DFT results

(10-10) surface of GaN, capped with one OH per top-layer Ga and one H per top-layer N, after uptake of 2.0 HF per nm², lateral cell area of 0.99 nm² by HSE06//r²SCAN+rVV10 (remark: a rebuilt layer, which a real surface needn't reach) => VBM of the upper half of the slab vs. vacuum -6.72 eV, CBM of the slab's upper half vs. vacuum -2.95 eV
Ge(110), with one H on each top Ge atom, after replacing 0.7 H per nm² by Br, 1.36 nm² cell by r²SCAN+rVV10 (remark: this method missed its lab check on level shifts) => VBM of the upper half of the slab vs. vacuum -4.67 eV, CBM of the slab's upper half vs. vacuum -3.65 eV
a rearranged form of fluorinated monoclinic HfO2(-111), with F, after adsorbing 0.8 HF per nm², 1.31 nm² cell by HSE06//r²SCAN+rVV10 (remark: a rebuilt layer, which a real surface needn't reach) => VBM of the upper half of the slab vs. vacuum -10.41 eV, CBM of the slab's upper half vs. vacuum -3.73 eV
initially bare anatase TiO2(001), after adsorbing 5.5 HF per nm², 1.28 nm² cell by r²SCAN+rVV10 (remark: a rebuilt layer, which a real surface needn't reach; the starting surface has a lower form) => VBM of the upper half of the slab vs. vacuum -7.38 eV, CBM of the slab's upper half vs. vacuum -4.70 eV
diamond(111), with one H on each top C atom, after replacing 9.1 H per nm² by Cl, lateral cell area of 0.88 nm² by r²SCAN+rVV10 (remark: this method missed its lab check on level shifts) => VBM of the upper half of the slab vs. vacuum -6.04 eV, CBM of the slab's upper half vs. vacuum -1.86 eV